Simulation summary

Task: estimate the r2SCAN result for Cs₅Cd₂As₃ (I4/mmm).
Answer: formation energy -0.29 eV/atom

Task: estimate the PBE result for CdZnSeTe (P3m1).
Answer: formation energy -0.49 eV/atom

Task: estimate the PBE result for CoCu₂Au₃In₆ (P2/m).
Answer: formation energy -0.05 eV/atom

Q: What does LAK give for ZnGeO₂ (P4mm) (remark: doubtful: it includes the strain energy of another functional's geometry)?
A: The formation energy is -1.21 eV/atom.

Q: What does PBEsol give for B₂AsSb (Pmm2)?
A: The formation energy is 0.22 eV/atom.

Q: What does rev-vdW-DF2 give for Mo4Se3Te5 (Pm)?
A: The formation energy is -0.29 eV/atom.

Task: estimate the r2SCAN result for Ba₂CuSe₃ (P-6).
Answer: formation energy -1.23 eV/atom

Q: What does PBE give for TiVO₄ (I-4m2)?
A: The formation energy is -2.65 eV/atom.

Q: What does LDA give for a sheet of BiTeCl?
A: The formation energy is -0.41 eV/atom.

Task: estimate the PBE result for ZrCu (R-3m).
Answer: formation energy 0.16 eV/atom

Q: What does PBE+U give for EuAl₂Te₄ (P4/nbm)?
A: The formation energy is -1.08 eV/atom.

Q: What does LAK give for TiSnS₂Se₂ (P3m1) (remark: doubtful: it includes the strain energy of another functional's geometry)?
A: The formation energy is -0.84 eV/atom.

Task: estimate the LDA result for InGa₂P₃ (P6₃mc).
Answer: formation energy -0.32 eV/atom

Task: estimate the PBE+D3(BJ) result for AgLiSb₂F₁₂ (R-3m) (remark: doubtful: it includes the strain energy of another functional's geometry).
Answer: formation energy -2.11 eV/atom

Q: What does PBE give for kyanite (Al₂SiO₅)?
A: The formation energy is -2.90 eV/atom.
As measured, it has a formation enthalpy of -2591.7 kJ/mol (kyanite, 298.15 K).

Task: estimate the PBE result for silica (SiO₂) (P6₂22).
Answer: formation energy -2.80 eV/atom
In the lab, SiO2 (phase not stated) shows a formation enthalpy of -909 kJ/mol (from combustion enthalpy of the element).

Task: estimate the LDA result for Si6C5Ge (P3m1).
Answer: formation energy -0.04 eV/atom

Task: estimate the LDA result for SnGe₂N₄ (Imma) (remark: doubtful: it includes the strain energy of another functional's geometry).
Answer: formation energy -0.19 eV/atom

Q: What does MACE-MPA-0 (machine-learned potential) give for Sn₄ZnSe₅ (I4/mmm)?
A: The formation energy is -0.41 eV/atom.

Task: estimate the PBE result for MgZnO2 (P4/nmm).
Answer: formation energy -2.01 eV/atom

Task: estimate the LDA result for MgCdHf₂O₆ (R3).
Answer: formation energy -3.23 eV/atom

Task: estimate the PET-OMAD-S (machine-learned potential) result for ScSnSe₂I (I-4m2).
Answer: formation energy -0.88 eV/atom

Task: estimate the PBE+U result for BiNi₆PO₁₂ (F-43m).
Answer: formation energy -1.48 eV/atom

Task: estimate the RPBE result for CdZnO₂ (R-3m).
Answer: formation energy -1.25 eV/atom

Q: What does LDA give for Hg2SbBr (R3m)?
A: The formation energy is -0.19 eV/atom.

Q: What does PBE give for GaAlNP (P3m1)?
A: The formation energy is -0.37 eV/atom.

Q: What does PBE+D3(BJ) give for TaMoS₂Se₂ (Pm)?
A: The formation energy is -0.89 eV/atom.

Task: estimate the PET-OMAD-S+D3(BJ) (machine-learned potential) result for ScYAl₂N₄ (P-42m).
Answer: formation energy -1.47 eV/atom

Q: What does revTPSS give for Mo10Ge3Si3 (Fmm2) (remark: doubtful: it includes the strain energy of another functional's geometry)?
A: The formation energy is -0.37 eV/atom.

Q: What does revPBE give for SnTiWTe₆ (Cm) (remark: doubtful: it includes the strain energy of another functional's geometry)?
A: The formation energy is -0.23 eV/atom.

Task: estimate the PET-OMat-S (machine-learned potential) result for Au₃Al₂GaTe₆ (Cm).
Answer: formation energy -0.22 eV/atom

Task: estimate the SCAN result for Ti3PdSi4 (Pm) (remark: doubtful: it includes the strain energy of another functional's geometry).
Answer: formation energy -0.57 eV/atom